Simulation summary

## Al₆CuRu₂ (C2/m), under uniaxial strain of +2.4% in the [100] direction, other dimensions fixed
r²SCAN results
average distance from each atom to its closest neighbor: 2.585 Å
minimum distance from Al to its nearest neighbors: 2.574 Å
maximum distance from Al to its first-shell neighbors: 3.178 Å

## Ag₂FeO₄Zn (P2/m), ++− spin pattern
GGA-PBEsol results
average distance from each atom to its closest neighbor: 1.946 Å